orthorhombic CuIr2Y2 (space group Immm, no. 71) by HSE → density of states within about 0.2 eV of the Fermi level 0.415 states/eV per atom, shear modulus (Hill average) 39.48 GPa, Young's modulus (Hill average) 107.2 GPa, Poisson's ratio (Hill average) 0.358, longitudinal speed of sound in a polycrystal 4.093 km/s, transverse speed of sound in a polycrystal 1.926 km/s
cubic Cu2AgPt (space group Fm-3m, no. 225) by WC → density of states within about 0.2 eV of the Fermi level 0.296 states/eV per atom, mean Fermi velocity 8.076 10⁵ m/s